{"compound": "lanthanum tin germanide (La₅Sn₂Ge₂)", "space_group": "Cmce, #64", "method": "DFT-r2SCAN", "occupation n_5d per La atom": 2.0, "occupied La 5d band center relative to the Fermi level [eV]": -1.80, "occupation n_4f per La atom": 0.1, "occupied La 4f band center relative to the Fermi level [eV]": -1.18, "occupation n_5s per Sn atom": 1.4, "occupied Sn 5s band center relative to the Fermi level [eV]": -6.82}
{"compound": "CsCu₂RbSe₄Zr", "space_group": "P2, #3", "method": "r2SCAN+rVV10", "ΔE_hull [meV per atom]": 21, "atomization energy per atom [eV per atom]": 4.11, "D_calc [g/cm^3]": 5.10}
{"compound": "Al₃Au₂HfNiZr₂", "space_group": "Amm2, #38", "method": "DFT-r2SCAN", "average net Bader charge per Hf atom [e]": 1.68, "average net Bader charge per Zr atom [e]": 1.63, "average net Bader charge per Ni atom [e]": -2.93, "average net Bader charge per Au atom [e]": -2.88, "average net Bader charge per Al atom [e]": 1.25}
{"compound": "K2Ag2HgCl6", "space_group": "C2/m", "method": "r2SCAN+rVV10", "occupation n_3p per K atom": 6.0, "occupied K 3p band centre relative to the VBM [eV]": -12.32, "occupation n_4d per Ag atom": 9.9, "occupied Ag 4d band centre relative to the VBM [eV]": -1.75, "occupation n_5d per Hg atom": 9.9, "occupied Hg 5d band centre relative to the VBM [eV]": -6.05}
{"compound": "PdRhSbSnSr", "space_group": "P4/nmm, #129", "method": "DFT-HSE06", "largest unsigned sphere-projected magnetic moment among rhodium sites [μB]": 0.43}
{"compound": "Hg2TeSe", "space_group": "R3m", "method": "r2SCAN+rVV10", "average net Bader charge per Hg atom [e]": 0.29, "average net Bader charge per Te atom [e]": -0.15, "average net Bader charge per Se atom [e]": -0.43}
{"compound": "Ta-V-Ru compound TaV₆Ru₅", "space_group": "Immm, #71", "method": "DFT-r2SCAN", "Bader volume averaged over Ta sites [Å^3]": 15.9, "Bader volume averaged over V sites [Å^3]": 9.7, "Bader volume averaged over Ru sites [Å^3]": 18.0}
{"compound": "barium calcium selenide (BaCaSe₂)", "space_group": "P6₃/mmc, #194", "method": "r2SCAN+rVV10", "ΔE_hull [meV per atom]": 59, "atomization energy per atom [eV per atom]": 4.77, "D_calc [g/cm^3]": 4.58}